Simulation summary

RuRh2Pt (P4/mmm) by DFT-r2SCAN → nearest-neighbour Ru–Rh distance 2.65 Å, first-neighbor distance r(Pt–Pt) 2.70 Å
La8O3N4 (#12) by DFT-r2SCAN → nearest-neighbour La–N distance 2.52 Å, nearest-neighbour La–O distance 2.61 Å
Pd5Au6In (Cmmm) by DFT-r2SCAN → nearest-neighbour Pd–Au distance 2.79 Å, nearest-neighbour Pd–In distance 2.86 Å
Mg2MnAl3 (#63) by DFT-r2SCAN → nearest-neighbour Mn–Al distance 2.57 Å, nearest-neighbour Mg–Al distance 3.00 Å
CrTa3S6 (#182) by DFT-r2SCAN → nearest-neighbour Cr–S distance 2.43 Å, nearest-neighbour Ta–S distance 2.46 Å
LaY2Co2 (#15) by DFT-r2SCAN → first-neighbor distance r(Co–Co) 2.22 Å, nearest-neighbour Y–Co distance 2.78 Å, nearest-neighbour La–Co distance 2.80 Å
SrV2TeO8 (#12) by DFT-r2SCAN → nearest-neighbour V–O distance 1.64 Å, nearest-neighbour Te–O distance 2.11 Å, nearest-neighbour Sr–O distance 2.55 Å
Sc2CoAgSn2 (#156) by DFT-r2SCAN → nearest-neighbour Co–Sn distance 2.64 Å, nearest-neighbour Ag–Sn distance 2.71 Å, nearest-neighbour Sc–Co distance 2.87 Å, nearest-neighbour Sc–Ag distance 2.89 Å
CsTc3Se4Br2 (#14) by r²SCAN+rVV10 → nearest-neighbour Tc–Se distance 2.49 Å, nearest-neighbour Tc–Br distance 2.56 Å, nearest-neighbour Cs–Se distance 3.61 Å
NiMnS4 (#74) by DFT-r2SCAN → nearest-neighbour Ni–S distance 2.27 Å, nearest-neighbour Mn–S distance 2.32 Å
Sc2RhSi3 (#8) by DFT-r2SCAN → nearest-neighbour Rh–Si distance 2.35 Å, nearest-neighbour Sc–Si distance 2.81 Å
CaRhBi2 (#129) by r²SCAN+rVV10 → nearest-neighbour Rh–Bi distance 2.71 Å, first-neighbor distance r(Bi–Bi) 3.20 Å, nearest-neighbour Ca–Rh distance 3.26 Å
Sc2TeS2 (#71) by r²SCAN+rVV10 → nearest-neighbour Sc–S distance 2.56 Å, nearest-neighbour Sc–Te distance 2.89 Å
Na3NdBi2S6 (#12) by DFT-r2SCAN → nearest-neighbour Bi–S distance 2.83 Å, nearest-neighbour Nd–S distance 2.85 Å, nearest-neighbour Na–S distance 2.90 Å
CuInZrTe3 (P21/m) by r²SCAN+rVV10 → nearest-neighbour Cu–Te distance 2.61 Å, nearest-neighbour Zr–Te distance 2.81 Å, nearest-neighbour In–Te distance 3.27 Å
NaLiTcF6 (#163) by DFT-r2SCAN → nearest-neighbour Tc–F distance 1.94 Å, nearest-neighbour Li–F distance 2.03 Å, nearest-neighbour Na–F distance 2.30 Å
Ta4Ga2N (Pbam) by DFT-r2SCAN → nearest-neighbour Ta–N distance 2.16 Å, first-neighbor distance r(Ga–Ga) 2.65 Å
YRhB4 (#139) by DFT-r2SCAN → first-neighbor distance r(B–B) 1.69 Å, nearest-neighbour Rh–B distance 2.19 Å, nearest-neighbour Y–B distance 2.86 Å
Ti3TaMn2 (P4/mmm) by DFT-r2SCAN → nearest-neighbour Ti–Mn distance 2.55 Å, nearest-neighbour Ti–Ta distance 2.91 Å
SrMgRh2Ge2 (P4mm) by DFT-r2SCAN → nearest-neighbour Rh–Ge distance 2.46 Å, nearest-neighbour Mg–Rh distance 2.84 Å, nearest-neighbour Sr–Ge distance 3.20 Å
Pd9Zn2Bi (#123) by DFT-r2SCAN → nearest-neighbour Pd–Zn distance 2.71 Å, first-neighbor distance r(Pd–Pd) 2.72 Å, nearest-neighbour Pd–Bi distance 2.81 Å
Tl2AgPu3O12 (#12) by DFT-r2SCAN → nearest-neighbour Pu–O distance 1.79 Å, nearest-neighbour Ag–O distance 2.23 Å, nearest-neighbour Tl–O distance 2.84 Å
C17H15NO3 (#2) by r²SCAN+rVV10 → nearest-neighbour H–N distance 1.01 Å, nearest-neighbour C–H distance 1.08 Å, nearest-neighbour C–O distance 1.21 Å, first-neighbor distance r(C–C) 1.38 Å, nearest-neighbour C–N distance 1.38 Å
SmBi (#225) by r²SCAN+rVV10 → nearest-neighbour Sm–Bi distance 3.19 Å
CaLaCuSi3 (#69) by DFT-r2SCAN → nearest-neighbour Cu–Si distance 2.29 Å, nearest-neighbour Ca–Si distance 3.20 Å, nearest-neighbour La–Si distance 3.21 Å
C18H14O (#2) by r²SCAN+rVV10 → nearest-neighbour C–H distance 1.08 Å, nearest-neighbour C–O distance 1.22 Å, first-neighbor distance r(C–C) 1.34 Å
RbPaNb2O8 (#164) by DFT-r2SCAN → nearest-neighbour Nb–O distance 1.74 Å, nearest-neighbour Pa–O distance 2.17 Å, nearest-neighbour Rb–O distance 3.06 Å
TiV2Se4 (C2/m) by DFT-r2SCAN → nearest-neighbour Ti–Se distance 2.54 Å, nearest-neighbour V–Se distance 2.54 Å
Ir2AgZn9 (#123) by DFT-r2SCAN → nearest-neighbour Ir–Zn distance 2.65 Å, first-neighbor distance r(Zn–Zn) 2.65 Å, nearest-neighbour Ag–Zn distance 2.71 Å
Ca2TiPt4Ga3 (#115) by DFT-r2SCAN → nearest-neighbour Pt–Ga distance 2.50 Å, nearest-neighbour Ti–Pt distance 2.58 Å, nearest-neighbour Ca–Ga distance 3.15 Å
In3CrCl6 (R-3c) by r²SCAN+U+rVV10 → nearest-neighbour Cr–Cl distance 2.37 Å, nearest-neighbour In–Cl distance 3.11 Å
RaPdF6 (#166) by DFT-r2SCAN → nearest-neighbour Pd–F distance 1.92 Å, nearest-neighbour Ra–F distance 2.87 Å